formula	symmetry	case	functional	remark	result
CrNbC	P4/nmm	(100) surface plane, 6.2 Å film	r²SCAN	doubtful	calculated VBM–CBM gap 0.00 eV
FeOCl-type TiNBr	-	two-dimensional structure, 2 layers	HSE	-	calculated VBM–CBM gap 1.55 eV
Hg4ZnTe5	Imm2	(100) surface, 4.5 Å film	DFT-LDA	-	avg. NN distance rNN 2.641 Å; geometric slab thickness excluding atomic radii 2.897 Å; minimum nearest-neighbour distance 2.518 Å
Sn3Si5	Amm2	-	PET-OMat-S (machine-learned potential)	-	B0 59 GPa
TlCr2	I4/mmm	neutral Tl vacancy (V_Tl), 27-atom cell, Tl-rich	AM05	doubtful: it includes the strain energy of another functional's geometry	energy of formation 0.79 eV
ordered Hf0.5Zr0.5C	P4/nmm	-	GGA-PBEsol	-	calculated VBM–CBM gap 0.00 eV
MnS2	Fd-3m	(001) surface plane, 9.3 Å film	DFT-LDA	-	net spin moment 0.91 μ_B/atom
BiInIr	F-43m	(110) surface plane, 6.8 Å film	GGA-PBEsol	-	electronic DOS in a window of about ±0.2 eV centered on the Fermi energy 0.653 states/eV per atom
TiNiSi4	R-3m	(11-20) surface, 7.3 Å film	GGA-PBE	-	workfunction 4.54 eV
SnInSr	P6_3/mmc	neutral Sn vacancy (V_Sn), 36-atom cell	SCAN	-	calculated electronic gap between occupied and empty levels 0.000 eV
Nb3TaGa4O16	I-42m	-	r²SCAN	-	E_f -2.52 eV/atom
Pb4S2SeTe	R3m	(11-20) surface plane, 8.8 Å film	r2SCAN0	-	calculated VBM–CBM gap 2.66 eV